crystal & symmetry & system & method & remark & result \\
\hline
K3VO4 & P213 & (100) surface & DFT-r2SCAN & perhaps lowered by a distortion & γ$_{surf}$ 0.4 J/m² \\
BeZr$_2$Ge$_2$SiSe & P4/nmm & - & DFT-r2SCAN & - & ρ 6.21 g/cc; E$_{compound}$ − E$_{competing}$ phases 69 meV per atom; cohesion energy 5.08 eV per atom; N(E$_F$) 0.16 per eV per atom \\
ordered Sr$_{0.25}$Ca$_{0.75}$O & Pm$\bar{3}$m & - & HSEsol & - & V/N 14 Å³ per atom \\
GeSi7 & R-3m & - & DFT-r2SCAN & - & ΔE$_f$ 0.0 eV per atom \\